* NiSi2 (Fm-3m), one excess Si atom, having taken the site of one Ni, which it pushed off: RPBE + dilute-defect thermodynamics (remark: not checked against measurements; the real crystal may never be dilute in its defects) effective E_f of the defect in stoichiometric material at low T 3.29 eV
* Ta2Si (I4/mcm), one excess Ta atom, having taken the site of one Si, which it pushed off: PBEsol + dilute-defect thermodynamics (remark: not checked against measurements) effective E_f of the defect in stoichiometric material at low T 7.36 eV